When loss of a C atom from CCO* to the Mo(321) surface, leaving CO* + C* is calculated with harmonic transition-state theory on rev-vdW-DF2 (remark: this method missed its lab check on barriers), the log10 of the forward rate constant in s⁻¹ (200 °C) is 4.3, the log10 of the forward rate constant in s⁻¹ (300 °C) is 5.8, the log10 of the forward rate constant in s⁻¹ (400 °C) is 6.9 and the log10 of the backward rate constant in s⁻¹ (300 °C, per site at unit coverages) is 5.2.
We ran harmonic transition-state theory on r2SCAN+rVV10//rev-vdW-DF2 on SiCl2F2* -> SiCl2F* + F* on δ-Ni2Si(100) with Ni termination, in the b < a < c setting (remark: the same calculation in rev-vdW-DF2 missed its lab check on barriers; the path may rise further; only an estimate, as no saddle converged; further bonds break past the saddle) and found that its log10 of the forward rate constant in s⁻¹ (200 °C) is 11.4, its log10 of the forward rate constant in s⁻¹ (300 °C) is 11.5, its log10 of the forward rate constant in s⁻¹ (400 °C) is 11.5, its log10 of the backward rate constant in s⁻¹ (300 °C, per site at unit coverages) is 10.4 and its log10 of the reaction probability per collision from the gas (300 °C) is 0.0.
When the dissociation of SiBrCl* into SiCl* and Br* on the Si-terminated TiSi(210) surface (lattice parameters b < c < a) is calculated with harmonic transition-state theory on optB88-vdW//rev-vdW-DF2 (remark: the same calculation in rev-vdW-DF2 missed its lab check on barriers), the log10 of the forward rate constant in s⁻¹ (200 °C) is 11.9, the log10 of the forward rate constant in s⁻¹ (300 °C) is 12.0, the log10 of the forward rate constant in s⁻¹ (400 °C) is 12.1 and the log10 of the backward rate constant in s⁻¹ (300 °C, per site at unit coverages) is 11.8.
When the reaction H2* → 2 H* on Mo/Si-terminated tetragonal MoSi2(110) is calculated with harmonic transition-state theory on optB88-vdW//rev-vdW-DF2 (remark: the same calculation in rev-vdW-DF2 missed its lab check on barriers), the log10 of the forward rate constant in s⁻¹ (200 °C) is 10.4, the log10 of the forward rate constant in s⁻¹ (300 °C) is 10.8, the log10 of the forward rate constant in s⁻¹ (400 °C) is 11.2, the log10 of the backward rate constant in s⁻¹ (300 °C, per site at unit coverages) is 10.7 and the log10 of the reaction probability per collision from the gas (300 °C) is -0.1.
When the formation of EtCp_ads and H_ads from EtCpH_ads on the Rh(211) slab (EtCpH: 1-ethylcyclopentadiene) is calculated with harmonic transition-state theory on r2SCAN+rVV10//rev-vdW-DF2 (remark: the same calculation in rev-vdW-DF2 missed its lab check on barriers; the slab's lower magnetic state isn't used), the log10 of the forward rate constant in s⁻¹ (200 °C) is 8.3, the log10 of the forward rate constant in s⁻¹ (300 °C) is 9.2, the log10 of the forward rate constant in s⁻¹ (400 °C) is 9.8, the log10 of the backward rate constant in s⁻¹ (300 °C, per site at unit coverages) is 4.5 and the log10 of the reaction probability per collision from the gas (300 °C) is 0.0.
When the reaction NiCp2* → Ni(cyclo[CCHCHCHCH])(Cp)* + H* on Ni/Si-terminated NiSi(111) is calculated with harmonic transition-state theory on RPBE//rev-vdW-DF2, the log10 of the forward rate constant in s⁻¹ (200 °C) is 2.3, the log10 of the forward rate constant in s⁻¹ (300 °C) is 4.2, the log10 of the forward rate constant in s⁻¹ (400 °C) is 5.5, the log10 of the backward rate constant in s⁻¹ (300 °C, per site at unit coverages) is -7.4 and the log10 of the reaction probability per collision from the gas (300 °C) is -9.3.
When the conversion of adsorbed CH3C(CH)CHC(CH3)CH2O and adsorbed oxygen into adsorbed CH3C(C)CHC(CH3)CH2O and adsorbed OH on Ru(10-11) is calculated with harmonic transition-state theory on optB88-vdW//rev-vdW-DF2 (remark: the same calculation in rev-vdW-DF2 missed its lab check on barriers), the log10 of the forward rate constant in s⁻¹ (200 °C, per site at unit coverages) is 0.8, the log10 of the forward rate constant in s⁻¹ (300 °C, per site at unit coverages) is 3.0, the log10 of the forward rate constant in s⁻¹ (400 °C, per site at unit coverages) is 4.6 and the log10 of the backward rate constant in s⁻¹ (300 °C, per site at unit coverages) is 3.9.
When the reaction Ti(CH3CH(CH2)CH3)F3* + H* → TiF3* + CH3CH(CH3)CH3* on Al-terminated γ-TiAl(110) is calculated with harmonic transition-state theory on r2SCAN+rVV10//rev-vdW-DF2 (remark: the same calculation in rev-vdW-DF2 missed its lab check on barriers; a much lower path may exist; the slab's lower magnetic state isn't used), the log10 of the forward rate constant in s⁻¹ (200 °C, per site at unit coverages) is -0.5, the log10 of the forward rate constant in s⁻¹ (300 °C, per site at unit coverages) is 2.0 and the log10 of the forward rate constant in s⁻¹ (400 °C, per site at unit coverages) is 3.7.